Computed values

DFT-HSE06 predicts that Y on Al's site next to Zn on Al's site in α-Al2O3 (space group R-3c) (charge +1, spin 1, about C1 symmetry, nucleus: O with 4 Al at 1.86 to 2.00 Å, 4.7 Å from the atom with the most spin) has a p-orbital spin population in the atom's PAW sphere of 0.060 electrons.

DFT-HSE06 gives a complex of substitutional beryllium on the gallium site and substitutional lithium on the gallium site in monoclinic Ga2O3 (charge -2, spin 1/2, on the Ga site with 4 O at a mean 1.84 Å and the Ga site with 6 O at a mean 2.00 Å, about C1 symmetry, nucleus: Be with 4 O at 1.63 to 1.74 Å, part of the defect, 1.69 Å from the atom with the most spin) a p-orbital spin population in the atom's PAW sphere of -0.008 electrons.

DFT-HSE06 gives a complex of substitutional yttrium on the hafnium site and an oxygen vacancy in polar orthorhombic HfO2 (space group Pca21) (charge 0, spin 1/2, on the O site with 3 Hf at a mean 2.10 Å, about C1 symmetry, nucleus: O with 3 Hf at 2.02 to 2.21 Å, 4.02 Å from the atom with the most spin) (remark: the electron may be partly the host's own) a p-orbital spin population in the atom's PAW sphere of 0.009 electrons.

DFT-HSE06 gives a complex of substitutional tungsten on the hafnium site and the oxygen self-interstitial in ordered Hf0.5Zr0.5O2 (space group Pc) (polar orthorhombic phase, Hf and Zr in alternate (001) planes, charge +1, spin 1/2, about C1 symmetry, nucleus: O with 2 Zr at 2.02 to 2.16 Å and 1 Hf at 2.09 Å, 2.48 Å from the atom with the most spin) (remark: this charge is never the stable one) a p-orbital spin population in the atom's PAW sphere of 0.020 electrons.

DFT-HSE06 predicts that a complex of substitutional hafnium on the aluminum site and a nitrogen vacancy in AlN (charge +1, spin 1/2, about Cs symmetry, nucleus: N with 4 Al at 1.86 to 1.91 Å, 4.23 Å from the atom with the most spin, mean of 2 alike) has a p-orbital spin population in the atom's PAW sphere of 0.004 electrons.